Calculated properties

When the (11-20) surface of MnPtAl in P63/mmc (6.4 Å film) is calculated with r2SCAN (remark: doubtful: it includes the strain energy of another functional's geometry), the γ_surf is 1.67 J/m^2. We ran HSEsol on the La₂PdNiCu (010) surface in P2₁/m (4.1-Å-thick slab) and found that its D(E) averaged from about 0.2 eV below to about 0.2 eV above EF is 0.732 states/eV per atom. We ran MACE-MPA-0 (machine-learned potential) on Mg₄Co₃IrSn₄ in I4̄2m and found that its heat of formation is -0.17 eV atom⁻¹. We ran r2SCAN on TlHgInBr3Cl3 in P1 and found that its V/N is 33.2 Å3/atom.